r2SCAN meta-GGA run on Y₂ScInN₄ (P4/mmm), ε_biax = +3% in the (001) plane, all other strains zero finished: lowest zone-center optical phonon frequency (negative if imaginary) = -214.4 cm-1
r2SCAN meta-GGA run on Mg2CdHgTe4 (P3m1), +1% biaxial strain in the (0001) plane finished: lowest zone-center optical phonon frequency (negative if imaginary) = 21.50 cm-1